Calculated properties

[PBEsol] moncheite (PtTe2), +1.5% [1-100]/[11-20] shear strain: lowest zone-center optical phonon frequency (negative if imaginary) = 102.4 cm⁻¹